With RPBE, we obtain for Al3Sc (space group Pm-3m, no. 221) (L1_2, strain applied along the (110) plane normal, no lateral relaxation) (remark: not checked against measurements; in r2SCAN an instability sets in before the peak) a uniaxial-strain ideal strength σ_ideal at the first Cauchy stress maximum of 13.7 GPa and an engineering tensile strain at peak stress of 36 %. Calculations on InAs (space group F-43m, no. 216) (uniaxial strain εzz, z ⊥ (111), εxx = εyy = εxy = 0) with DFT-r2SCAN (remark: not checked against measurements) yield a uniaxial-strain ideal strength σ_ideal at the first Cauchy stress maximum of 9.99 GPa, an engineering tensile strain at peak stress of 15 % and an ideal strength σ_max normalised to the longitudinal elastic modulus of 0.092. Calculations on NiSi (space group Pnma) (MnP-type structure, axes b < a < c, in uniaxial strain normal to (001), lateral lattice held) with RPBE (remark: not checked against measurements; not well converged with the k-mesh, so an early peak may not be real; in r2SCAN an instability sets in before the peak) yield a uniaxial-strain ideal strength σ_ideal at the first Cauchy stress maximum of 25.4 GPa and an engineering tensile strain at peak stress of 31.8 %.